- monoclinic H3 Li1 O6 Se2 (#7): HSE06 calculated widest gap in the density of states around E_F 6.000 eV, calculated energy of the lowest unoccupied state relative to the highest occupied state 6.000 eV; vs experiment: optical gap 4.9 eV (single crystal, 293 K, optical absorption edge)
- MgIn7 (Fm-3m), neutral Mg-on-In antisite (next to 12 In), 32-atom cell, Mg-rich: PET-OMAD-S (machine-learned potential) ΔE_f -0.3 eV
- Zr2Fe8Si3Ge (Amm2): MACE-MPA-0 (machine-learned potential) transverse elastic wave velocity in the polycrystal 3.201 km/s, elastic-constant Debye temperature T_D 453.4 K
- rhombohedral Ni1 O1 (#166): PBEsol+SOC maximum atom-resolved spin moment 1.261 μ_B, magnitude of the largest atomic orbital magnetic moment 0.123 μ_B; vs experiment: ordered moment 2 μB (rhombohedral, for Ni, neutron diffraction)
- Pt2NiCu9 (P-3m1): SevenNet-0 (machine-learned potential) bulk modulus 156 GPa
- tetragonal Ga2 Rh2 Sr1(100) surface (#129), 8.7 Å thick film: r2SCAN γ_surf 1.2 J/m^2
- CmCl3 (P63/m): r2SCAN mean atomic volume 25 Å³/atom
- SnGeSe2, neutral Ge vacancy (site 1 of 2) in a sheet, 32-atom cell: r2SCAN (remark: doubtful: the moment doesn't fit the electron count, so bands are partly filled on this k-mesh) M_tot per cell 0.509 μ_B, maximum atom-resolved spin moment 0.065 μ_B
- FeCo2Pt3 (Cm): SevenNet-l3i5 (machine-learned potential) mean atomic volume 14 Å³/atom
- monoclinic In3 N8 Sc4 Y1 (#12), C dopant on a N site (C(N)) (next to 2 In, 2 Sc and 2 Y), 1 out of 16: MS0 (remark: doubtful: it includes the strain energy of another functional's geometry) ΔE_sub 3.8 eV
- monoclinic Ca1 Ga4 O7 (#15), Pb dopant on a Ga site (Pb(Ga)) (site 2 of 2), 1 out of 8: r2SCAN ΔE_sub 3.9 eV
- hexagonal Al1 V3 Zn3 (#176): GAM (remark: doubtful: it includes the strain energy of another functional's geometry) ΔH_f 0.0 eV per atom
- tetragonal Co4 Ta1 Ti5 (#123): PBEsol calculated band gap 0.0 eV
- tetragonal Al2 Si1 Zr1(100) surface (#139), 7.7 Å thick film: HSE06 near-Fermi-level density of states (DOS, window half-width ≈ 0.2 eV) 0.276 states/eV per atom
- cubic Fe1 Mn1 Si2 (#225), In dopant on a Si site (In(Si)), 1 out of 16: LDA near-Fermi-level density of states (DOS, window half-width ≈ 0.4 eV) 0.804 states/eV per atom
- Ga5AlP2As4 (P3m1), Ge substituting for P (site 2 of 2), 1 in 8: r2SCAN (remark: doubtful: the moment doesn't fit the electron count, so bands are partly filled on this k-mesh) M_tot per cell 0.556 μ_B, maximum atom-resolved spin moment 0.084 μ_B
- tetragonal Al2 Nb1 Pd9 (#123), neutral Nb vacancy (V(Nb)), 48 atoms/cell: r2SCAN (remark: doubtful: the cells may differ in a second way, such as a distortion that only some of them made, so their differences needn't come from the stated change) max. displacement of host atoms 0.480 angstrom
- trigonal Cd2 Hg1 Mg1 S4 (#156), neutral S-on-Hg antisite (S(Hg)), 32-atom supercell, elemental reference states: rSCAN (remark: doubtful: it includes the strain energy of another functional's geometry) ΔE_f 1.7 eV
- trigonal La3 Lu1 O9 Y2 (#156), neutral Y vacancy (V(Y)) (site 1 of 2), 30-atom supercell, elemental reference states: HSE06 (remark: doubtful: it includes the strain energy of another functional's geometry) ΔE_f 13.1 eV
- monoclinic Se1 Y3 (#12): SevenNet-l3i5 (machine-learned potential) mean atomic volume 29 Å³/atom
- orthorhombic Al6 Co5 Ru1 (#65): PBEsol near-Fermi-level density of states (DOS, window half-width ≈ 0.4 eV) 0.364 states/eV per atom, isotropic shear modulus μ (Hill approximation) 130.6 GPa, isotropic Young's modulus in the Voigt–Reuss–Hill (VRH) scheme 321.1 GPa, Poisson's ratio (Hill) 0.230, longitudinal wave velocity of the polycrystalline aggregate 7.479 km/s, transverse elastic wave velocity in the polycrystal 4.432 km/s
- vacancy-ordered double perovskite Rb₂TeI₆ (#128), neutral I vacancy (V(I)) (3-fold site), 36-atom supercell, elemental reference states: TM (remark: doubtful: it includes the strain energy of another functional's geometry) ΔE_f 1.4 eV
- Sc6Se2Te3S (C2): PBEsol ΔH_f -1.5 eV per atom
- orthorhombic Ag1 In5 La6 (#65): PBEsol near-Fermi-level density of states (DOS, window half-width ≈ 0.4 eV) 0.897 states/eV per atom